- hexagonal AlGaCu2Zr2 in P-6m2, no. 187: LAK density of states within about 0.2 eV of the Fermi energy 0.708 states/eV per atom
- hexagonal GaPt2Al4Si in P-6m2, no. 187: r2SCAN+rVV10+SOC density of states within about 0.2 eV of the Fermi energy 0.252 states/eV per atom
- trigonal GaIn2NSb2 in P3m1, no. 156, +3% (11-20) biaxial strain: DFT-PBEsol density of states within about 0.2 eV of the Fermi energy 0.268 states/eV per atom, polarization-averaged intraband plasma energy 2.419 eV, directionally averaged resistivity–mean free path product 44.53 10⁻¹⁶ Ω m², elastic strain energy 12.58 meV per atom, average in-plane stress (tensile positive) 2.370 GPa
- YRh2Sn in I4/mmm: DFT (LDA) density of states within about 0.2 eV of the Fermi energy 0.355 states/eV per atom, Fermi-surface average of vF 5.796 10⁵ m/s
- monoclinic Mo5Ta3 in C2, no. 5: DFT-r2SCAN density of states within about 0.2 eV of the Fermi energy 0.497 states/eV per atom
- half-Heusler CoNbSb in F-43m, on the lattice of CoZnSb: MS1 density of states within about 0.2 eV of the Fermi energy 1.170 states/eV per atom, Fermi-surface average of vF 2.692 10⁵ m/s, maximum local spin moment 0.001 μ_B
- hexagonal Ni5Ta in P-62m, no. 189, -4.5% [0001] uniaxial strain, lateral dimensions fixed: DFT-PBEsol density of states within about 0.2 eV of the Fermi energy 0.702 states/eV per atom, elastic strain energy 32.41 meV per atom, uniaxial stress (tension positive) -21.46 GPa
- tetragonal Ru3W5 in P-4m2, no. 115: HISS (remark: doubtful) density of states within about 0.2 eV of the Fermi energy 0.667 states/eV per atom
- tetragonal RhZrHf2 in P4/mmm, no. 123: DFT-PBEsol density of states within about 0.2 eV of the Fermi energy 0.917 states/eV per atom, Hill-averaged shear modulus GH 54.01 GPa, isotropic Young's modulus in the Voigt–Reuss–Hill (VRH) scheme 143.1 GPa, C11 200.8 GPa, C12 123.1 GPa, C13 102.3 GPa
- hexagonal Sn2Al3RhTi3 in P-62m, no. 189, at the lattice parameters of Sc3RhAl3Sn2: DFT-PBEsol density of states within about 0.2 eV of the Fermi energy 1.059 states/eV per atom, spin polarization ratio near the Fermi energy 7.75 %, maximum local spin moment 0.225 μ_B
- orthorhombic NbTiCSi in Pmm2, no. 25: DFT-HSE06 density of states within about 0.2 eV of the Fermi energy 0.412 states/eV per atom
- monoclinic Al3NiCo2 in C2/m, no. 12, -1.5% (001) biaxial strain: DFT-PBEsol density of states within about 0.2 eV of the Fermi energy 0.423 states/eV per atom, elastic strain energy 4.567 meV per atom, average in-plane stress (tensile positive) -4.204 GPa